DFT results

| Crystal | Symmetry | Theory | Remark | Enthalpy of formation [eV per atom] | lab value |
|---|---|---|---|---|---|
| Hf2V3N5 | R-3m | optB88-vdW | doubtful: it includes the strain energy of another functional's geometry | -1.42 | - |
| In3V2As3 | R32 | DFT (LDA) | doubtful: it includes the strain energy of another functional's geometry | 0.19 | - |
| WMoS3Se | Pm | PBE+D3(BJ) | - | -0.89 | - |
| SiGe3 | P3m1 | DFT-PBEsol | - | 0.02 | - |
| HfMoN2 | P-6m2 | DFT-PBE | - | -0.83 | - |
| W2C | Pnnm | PW91 | doubtful: it includes the strain energy of another functional's geometry | -0.06 | W2C (β): formation enthalpy -26 kJ/mol (single crystal) |
| GaVO2Se2 | P-6m2 | DFT (LDA) | doubtful: it includes the strain energy of another functional's geometry | -1.12 | - |
| zirconium titanate | P-4m2 | DFT-PBE | - | -3.11 | ZrTiO4 (Pbcn): formation enthalpy -2024.1 kJ/mol (298 K) |
| GeBi2Se2Te2 | I-4m2 | DFT-PBE | - | -0.11 | - |
| Sn3CdZnSe5 | Cm | DFT-PBE | - | -0.42 | - |
| PbSi5C3Ge3 | P3m1 | DFT (r2SCAN) | doubtful: it includes the strain energy of another functional's geometry | 0.43 | - |
| vanadium(IV) carbide | P-6m2 | PET-MAD-S 1.6 (machine-learned potential) | - | -0.36 | VC (NaCl type, Fm-3m): formation enthalpy -100.9 kJ/mol |